{"compound": "Y4Au9Al13", "space_group": "P-6m2", "method": "DFT-r2SCAN", "permittivity at 633 nm (ε1)": -2.4, "permittivity at 633 nm (ε2)": 14}